First-principles data

crystal & space group & theory & remark & energy of mixing from K2HfH6 and K2HfF6 in the P-62m structure [meV/atom] \\
\hline
K2HfH2F4 & Amm2 & rSCAN & doubtful: it includes the strain energy of another functional's geometry & 8.510 \\